DFT results

Formula & Symmetry & Case & Method & Remark & Result & measured \\
\hline
GeHfO3 & R3m & - & r²SCAN & - & average volume per atom 13.9 Å³/atom & - \\
BaBiPS$_{4}$ & C2/m & keeping the BaBiBS$_{4}$ lattice & r²SCAN & - & density of states within about 0.4 eV of the Fermi energy 0.188 states/eV per atom & - \\
NaTlAu2I4 & I222 & - & PET-OMAD-S (machine-learned potential) & doubtful: it relaxed to a cell whose proportions differ from the given one's by over 8% & formation energy per atom -0.55 eV per atom & - \\
chalcopyrite ZnGeAs$_{2}$ & I$\bar{4}$2d & [100] axis strained uniaxially by +2.4% & TM & - & theoretical minimum direct energy gap 0.344 eV & unstrained ZnGeAs2 (chalcopyrite, I-42d): band gap 1.15 eV (at Γ) \\
C$_{4}$H$_{12}$CuN$_{2}$O$_{4}$ & P2$_{1}$/c & 0.5 GPa & PBEsol+U+SOC & - & maximum local spin moment 0.637 μB; maximum absolute site-resolved orbital moment m$_{orb}$ 0.040 μB & - \\
LaPtGe$_{2}$Si & I4mm & - & HISS & without LO-TO splitting & highest Γ-point phonon frequency 370 cm^-1 & - \\
CaHgGe & P6$_{3}$mc & - & PET-MAD-S 1.6 (machine-learned potential) & - & Hill-averaged shear modulus G$_{H}$ 28.60 GPa; modulus of elasticity (Hill average) 72.94 GPa; energy difference ΔE with respect to the P63/mmc phase -22.23 meV per atom; Poisson's ratio (Hill) 0.275; longitudinal sound velocity v$_{l}$ (polycrystalline) 3.522 km s⁻¹; polycrystalline transverse sound velocity 1.961 km s⁻¹ & - \\
GdBi$_{2}$O$_{4}$Cl & P4/mmm & (001) biaxial strain, ε = -3% & MACE-MPA-0 (machine-learned potential) & without LO-TO splitting & highest Γ-point phonon frequency 544 cm^-1 & - \\